DFT results

Compound & Space group & System & Method & Remark & Result \\
\hline
Al1 Sc1 Zn11 & C2/m & - & DFT (r2SCAN) & - & g(EF) 0.23 per eV per atom \\
Ga1 Hf1 Zr1 & Fmmm & - & DFT (r2SCAN) & - & interband contribution to ε2 at 3 eV 13; interband contribution to ε2 at 5 eV 7.8 \\
Au2 K2 S4 Sn1 & P-1 & - & r2SCAN+rVV10 & - & B/G 2.39; longitudinal speed of sound 2.67 km s⁻¹; shear-wave speed cs 1.38 km s⁻¹; vm 1.55 km s⁻¹; characteristic Debye temperature Θ 155 K; minimum lattice thermal conductivity 0.34 W/m-K \\
Ca1 F5 K1 Rb2 & P4/mmm & - & DFT (r2SCAN) & - & electron effective mass 0.60 m_e \\
Ba1 Ge2 Pd5 & Immm & - & DFT (r2SCAN) & - & interband contribution to ε2 at 0.5 eV 57; interband contribution to ε2 at 0.75 eV 38; interband contribution to ε2 at 1 eV 26; interband contribution to ε2 at 1.25 eV 21; interband contribution to ε2 at 1.5 eV 20; interband contribution to ε2 at 2 eV 17 \\
Sm1 Te6 Tl9 & I4/m & - & hybrid DFT (HSE06) & 4f levels left out & computed minimum direct band gap 1.07 eV \\
Al4 Ni2 Sc1 Y1 & Amm2 & - & DFT (r2SCAN) & - & interband contribution to ε2 at 0.5 eV 36; interband contribution to ε2 at 0.75 eV 26; interband contribution to ε2 at 1 eV 17; interband contribution to ε2 at 1.25 eV 36; interband contribution to ε2 at 1.5 eV 28; interband contribution to ε2 at 2 eV 18 \\
Ba1 Mo1 N4 Sr2 & Pmn2₁ & - & DFT (r2SCAN) & - & ⟨V_Bader⟩(Ba) 28.1 Å³; ⟨V_Bader⟩(Sr) 19.6 Å³; ⟨V_Bader⟩(Mo) 12.7 Å³; ⟨V_Bader⟩(N) 20.5 Å³ \\
C₂H₄O₆P₂Sn₂ & P2₁/c & 119Sn Mössbauer spectrum & r2SCAN+rVV10 & - & Sn Mössbauer shift δ (w.r.t. CaSnO₃ or SnO₂) 3.28 mm/s; tin quadrupole splitting Δ 2.07 mm/s; tin electric field gradient (Vzz) -24.9 ×10²¹ V/m²; EFG asymmetry (Sn) 0.20 \\
Y2Ir3Cu & R-3m & - & DFT (r2SCAN) & - & position of the reflectivity dip 570 nm; R_min at the reflectivity dip 53 % \\
Al2 In1 Rh3 & P4/mmm & - & DFT (r2SCAN) & - & C_abs/V of a small sphere in water (400–700 nm) 18 μm²/μm³; C_abs/V of a small sphere in water (700–1350 nm) 6.5 μm²/μm³ \\
C₉H₅FN₂O₃ & P2₁/c & - & r2SCAN+rVV10 & - & average volume per atom 10.1 Å3/atom \\